First-principles data

B2BeCSr (space group Pnma, #62) by r²SCAN → volume 10.9 Å³ per atom
cesium thallium gallium hydride Cs2TlGaH4 (space group Amm2, #38) by DD-r²SCANH with spin-orbit coupling → DD-r2SCANH minimum direct gap minus fundamental gap 0.09 eV